{"compound": "C2N2", "space_group": "Pbca", "system": "(001) surface", "method": "band alignment (HSE06, as a correction to r2SCAN+rVV10)", "remark": "about 0.5 eV more on a face of like energy", "HSE06 hole injection barrier from silicon at the most stable surface [eV]": 4.06}